{"formula": "CaBi2S4", "sg": "R-3m", "xc": "rVV10", "volume [Å³ per atom]": 26.0}
{"formula": "La2CrAl3", "sg": "P6_3/mmc", "case": "W-on-Cr substitution (WCr), 1 of 6 replaced", "xc": "GGA-PBEsol", "substitution energy [eV]": 0.14}
{"formula": "TiRuRhIn", "sg": "F-43m", "case": "(110) surface plane, 6.6 Å thick film", "xc": "r²SCAN", "work function [eV]": 4.34}
{"formula": "Sn3S4Se2", "sg": "P3m1", "case": "Sb-on-Se substitution (SbSe) (site 1 of 2), 12.5% Sb doping", "xc": "rVV10", "remark": "doubtful", "net spin moment of the cell [μB]": 0.266, "largest spin moment on one atom [μB]": 0.040}
{"formula": "ordered CdGeP0.5Sb1.5", "sg": "C2", "xc": "MS-PBEl", "formation energy [eV per atom]": 0.02}
{"formula": "Cu2VS4", "case": "free-standing 2D crystal", "xc": "vdW-DF-cx", "density of states within about 0.4 eV of the Fermi level [states/eV per atom]": 0.660}
{"formula": "CoFe", "sg": "P4mm", "case": "Cu-on-Co substitution (CuCo) (site 3 of 4), 1 of 16 replaced", "xc": "GGA-PBEsol", "density of states within about 0.4 eV of the Fermi level [states/eV per atom]": 0.832, "spin polarisation near the Fermi level [%]": -54.46, "net spin moment of the cell [μB]": 68.31, "largest spin moment on one atom [μB]": 2.740}
{"formula": "SrCa3Rh", "sg": "R-3m", "case": "Zr-on-Ca substitution (ZrCa), 1 of 21 replaced", "xc": "r²SCAN+D3(BJ)-ATM", "remark": "doubtful: it includes the strain energy of another functional's geometry", "substitution energy [eV]": 0.45}
{"formula": "Mn2Fe2Ni3", "sg": "I4mm", "case": "Pt-on-Ni substitution (PtNi) (next to 4 Fe, 4 Mn and 4 Ni), 16.7% Pt doping", "xc": "GGA-PBEsol", "remark": "doubtful", "lattice constant a [Å]": 2.473, "lattice constant c [Å]": 24.75, "mean distance from the doped site to its 12 nearest neighbours [Å]": 2.545, "change in volume per atom [%]": 3.833}
{"formula": "Mg2PbSnTe4", "sg": "P2/m", "xc": "r²SCAN", "formation energy [eV per atom]": -0.66}
{"formula": "Ti4NiGe3", "sg": "I4/mcm", "xc": "r²SCAN", "remark": "doubtful", "volume [Å³ per atom]": 15.0}
{"formula": "r-TiAl2", "case": "Ag-on-Ti substitution (AgTi), 1 of 8 replaced", "xc": "r²SCAN", "lattice constant a [Å]": 3.956, "lattice constant c [Å]": 24.25, "mean distance from the doped site to its 12 nearest neighbours [Å]": 2.839, "change in volume per atom [%]": 0.662}